Calculated properties

formula & space group & system & functional & result \\
\hline
PdSe2 & P21/c & -2% biaxial strain in the (001) plane & rVV10 & d_max from Pd to its first coordination shell 2.507 Å \\
orthorhombic VPd & Pmma, no. 51 & +0.75% [100] uniaxial strain & DFT (PBEsol) & d_max from Pd to its first coordination shell 2.739 Å; mean ε_trans -0.220 % \\
Pd3Cu5 & Cmmm & +2.4% uniaxial strain along [001] & r2SCAN meta-GGA & d_max from Pd to its first coordination shell 2.806 Å; mean ε_trans -1.040 % \\
NbPd2 & Immm & at 2 GPa & r2SCAN meta-GGA & d_max from Pd to its first coordination shell 2.816 Å; ΔV/V -0.930 % \\
orthorhombic Pd6CuAu2Zn3 & Cmmm, no. 65 & pressure: 20 GPa & r2SCAN meta-GGA & d_max from Pd to its first coordination shell 3.068 Å; ΔV/V -9.079 % \\
Pd4Au & Immm & - & r2SCAN meta-GGA & d_max from Pd to its first coordination shell 2.879 Å \\
orthorhombic PdAgO2 & Pmmm, no. 47 & - & r2SCAN meta-GGA & d_max from Pd to its first coordination shell 2.007 Å \\
monoclinic LaY3Pd4O10 & Pm, no. 6 & (001)-plane biaxial strain: +2.4% & r2SCAN meta-GGA & d_max from Pd to its first coordination shell 2.083 Å; out-of-plane strain normal to (001) -2.558 % \\
orthorhombic CsKPdCl4 & Pmmm, no. 47 & (001)-plane biaxial strain: -1.5% & r2SCAN meta-GGA & d_max from Pd to its first coordination shell 2.319 Å; out-of-plane strain normal to (001) 0.934 % \\
orthorhombic La2PdSi3 & Pmm2, no. 25 & - & r2SCAN meta-GGA & d_max from Pd to its first coordination shell 2.420 Å \\
orthorhombic HfNb5Pd2 & Immm, no. 71 & - & r2SCAN meta-GGA & d_max from Pd to its first coordination shell 3.108 Å \\
orthorhombic Ti3WPd2 & Cmmm, no. 65 & pressure: 1.5 GPa & r2SCAN meta-GGA & d_max from Pd to its first coordination shell 3.208 Å; ΔV/V -0.825 % \\
orthorhombic Sr3PdAs4 & Immm, no. 71 & (001)-plane biaxial strain: +1.2% & r2SCAN meta-GGA & d_max from Pd to its first coordination shell 2.513 Å; out-of-plane strain normal to (001) -0.951 % \\
orthorhombic WPd2 & Immm, no. 71 & (001)-plane biaxial strain: +3% & r2SCAN meta-GGA & d_max from Pd to its first coordination shell 2.835 Å; out-of-plane strain normal to (001) -1.901 % \\
orthorhombic V2Ni2PtPd & Pmm2, no. 25 & - & r2SCAN meta-GGA & d_max from Pd to its first coordination shell 2.666 Å \\
orthorhombic PdNi2AgSn2 & Cmmm, no. 65 & (100)-plane biaxial strain: +1.6% & r2SCAN meta-GGA & d_max from Pd to its first coordination shell 2.716 Å; out-of-plane strain normal to (100) -1.766 % \\
PdSeO3 & P21/m & -1.6% biaxial strain in the (001) plane & r2SCAN+rVV10 & d_max from Pd to its first coordination shell 2.021 Å \\
triclinic PdSe2Br6 & P-1, no. 2 & pressure: 2 GPa & r2SCAN+D3(BJ) & d_max from Pd to its first coordination shell 2.455 Å; ΔV/V -11.21 % \\